At the DFT-LDA level, CsAg2OCl (P4/mmm) shows a highest Γ-point phonon frequency of the simulation cell of 462.1 cm⁻¹.
At the HSE level, LiCaLuF6 (P3) (uniaxial [1-100] strain of +1.6%) shows a calculated E_g of 10.2 eV.
At the r²SCAN level, Sr2Pd2Ag (Immm) shows a calculated E_g of 0.0 eV.
At the HSE level, Ta6MoW4Co (Imm2) shows a volume per atom of 16 Å³/atom.
According to GGA-PBEsol, VSi2C3 (Cmc2_1) has an electronic density of states near the Fermi level (within about 0.4 eV) of 0.417 states/eV per atom, a near-E_F spin polarization of 37.33 % and a maximum local spin moment of 0.766 μ_B.
According to r²SCAN, Cu3AgCd2Si2Se4Te4 (C2) has a conduction-band effective mass of 0.10 m₀.
At the optB88-vdW level, Ti2NbN3 (Immm) (biaxial ε_∥ = -2%, (010) plane) shows an electronic density of states near the Fermi level (within about 0.2 eV) of 0.435 states/eV per atom, a strain-induced change in total energy of 18.96 meV atom⁻¹ and an average of the two in-plane principal stresses (tension taken as positive) of -15.81 GPa.
At the GGA-PBEsol level, Nb2Ni3Si4 (P-3m1) shows an electronic density of states near the Fermi level (within about 0.2 eV) of 0.383 states/eV per atom.